crystal, space group, theory, incompressibility [GPa]
Mn6La2BaSi6, #139, r²SCAN, 64
C6H12CuN2O8, #43, r²SCAN+rVV10, 28